Computed values

Q: What does r²SCAN give for VWAs8 in C2?
A: The density is 7.076 g/cm³, the mean distance to the nearest neighbour is 2.447 Å, the lattice constant a is 5.703 Å, the lattice constant b is 11.75 Å, the lattice constant c is 6.231 Å and the β of the conventional cell is 110.4 °.

Task: estimate the HSEsol result for Sn3In7 in P63mc.
Answer: density of states within about 0.4 eV of the Fermi level 0.460 states/eV per atom